Computed values

According to DFT (r2SCAN), an O atom (bonded to 2 Ga and 1 Zn at 1.80 to 2.12 Å) in low-density amorphous InGaZnO4 (4.75 g/cm³) (melt-quench model no. 6, without defects) (remark: such values missed their lab check; a learned potential made the glass; the sign means little, as η is near 1) has a ¹⁷O quadrupolar coupling constant C_Q of 5.33 MHz and an asymmetry parameter η of the electric field gradient tensor of 0.96.